Calculated properties

- Al2SbAs [P-4m2], Co on Al's site, an ordered alloy, with the pure elements as reservoirs: rev-vdW-DF2 with HSE06 band edges (remark: not checked against measurements) defect formation energy at mid-gap 1.99 eV, defect charge state q (EF at midgap) 0.00 e
- zinc-blende GaP, I_{P} center, μi = μi(pure element) for every species: hybrid DFT (HSE06) (remark: not checked against measurements) defect formation energy at mid-gap 2.53 eV, defect charge state q (EF at midgap) 2 e, defect formation energy ΔHD,q (q = +2, EF = EV) 0.27 eV, defect formation energy ΔHD,q (q = +1, EF = EV) 2.02 eV, defect formation energy ΔHD,q (q = 0, EF = EV) 3.82 eV
- ordered Ga0.875Al0.125As [#216], Ta_{Ga} center, chemically ordered alloy, 4a site, 4 As neighbors, mean bond length 2.46 Å, elemental reservoirs: rev-vdW-DF2 with HSE06 band edges (remark: not checked against measurements) defect formation energy at mid-gap 2.59 eV, defect charge state q (EF at midgap) 1 e
- ordered Ga0.5Al0.5Sb [#115], vanadium-for-Ga substitution, ordered compound, μi set to the pure elements: hybrid DFT (HSE06) (remark: a hybrid suits this metal reservoir poorly; not checked against measurements) defect formation energy at mid-gap 0.70 eV, defect charge state q (EF at midgap) 0.00 e, defect formation energy ΔHD,q (q = 0, EF = EV) 0.70 eV, defect formation energy ΔHD,q (q = -1, EF = EV) 1.44 eV
- ordered In0.25Al0.75P [#215], N_{P} center, ordered compound, μi set to the pure elements: hybrid DFT (HSE06) (remark: not checked against measurements) defect formation energy at mid-gap 0.59 eV, defect charge state q (EF at midgap) 0.00 e, defect formation energy ΔHD,q (q = 0, EF = EV) 0.59 eV
- InAl3As4 [P-43m], Fe on Al's site, an ordered alloy, with the pure elements as reservoirs: rev-vdW-DF2 with HSE06 band edges (remark: not checked against measurements) defect formation energy at mid-gap 2.23 eV, defect charge state q (EF at midgap) -1 e
- rhombohedral LiNbO3 [#161], Mn_{Nb} center, μi = μi(pure element) for every species: hybrid DFT (HSE06) (remark: a hybrid suits this metal reservoir poorly; not checked against measurements) defect formation energy at mid-gap 5.13 eV, defect charge state q (EF at midgap) -1 e, defect formation energy ΔHD,q (q = +2, EF = EV) 3.91 eV, defect formation energy ΔHD,q (q = +1, EF = EV) 5.08 eV, defect formation energy ΔHD,q (q = 0, EF = EV) 6.32 eV, defect formation energy ΔHD,q (q = -1, EF = EV) 7.70 eV
- MgZn3Se4 [P-43m], Ca on Zn's site, an ordered alloy, with the pure elements as reservoirs: r2SCAN with HSE06 band edges (remark: not converged with the cell's size; not checked against measurements) defect formation energy at mid-gap -1.81 eV, defect charge state q (EF at midgap) 0.00 e